First-principles data

Task: estimate the r2SCAN result for Tl4MnSnF12 (R-3m, no. 166) (-0.5% biaxial strain in the (0001) plane).
Answer: magnetic moment 0.17 Bohr magnetons per atom

Q: What does TASK give for Ti3Co5Al4 (Pmm2) (remark: doubtful)?
A: The magnetic moment is 0.17 Bohr magnetons per atom.

Task: estimate the HSE06 result for Fe3Cu4 (R3, no. 146) (+3% biaxial strain in the (10-10) plane).
Answer: magnetic moment 1.31 Bohr magnetons per atom

Q: What does PBEsol give for Fe2AuPdNi4 (P4/mmm, no. 123)?
A: The magnetic moment is 1.11 Bohr magnetons per atom.

Task: estimate the v2-sregTM result for CoIrAl (F-43m, no. 216) (spins parallel).
Answer: magnetic moment 0.73 Bohr magnetons per atom

Task: estimate the MS-PBEl result for NiLu2S4 (Fd-3m, no. 227) (remark: not the ground state).
Answer: magnetic moment 0.29 Bohr magnetons per atom

Task: estimate the r2SCAN result for Mn6RuPd (Pm-3, no. 200) (on the lattice of V6RuPd) (remark: doubtful).
Answer: magnetic moment 2.64 Bohr magnetons per atom

Task: estimate the rev-vdW-DF2 result for Sn2MnTe4 (R-3m, no. 166).
Answer: magnetic moment 0.50 Bohr magnetons per atom

Q: What does PBEsol give for Mo3Pt3Co2 (Pmm2, no. 25) (+1.5% shear strain between [001] and [100])?
A: The magnetic moment is 0.36 Bohr magnetons per atom.

Q: What does r2SCAN give for RhNi2Pt2 (C2/m, no. 12)?
A: The magnetic moment is 0.68 Bohr magnetons per atom.

Q: What does LDA give for PbMn2SeTe2 (P3m1, no. 156) (remark: not the ground state)?
A: The magnetic moment is 1.65 Bohr magnetons per atom.

Task: estimate the rVV10 result for CrFe5Al2 (I4/mmm).
Answer: magnetic moment 0.50 Bohr magnetons per atom